Gd8Ta7ReO32 (space group C2) / r2SCAN / bulk modulus 161 GPa
TiBaN2 (space group #61) / r2SCAN+rVV10 / bulk modulus 96 GPa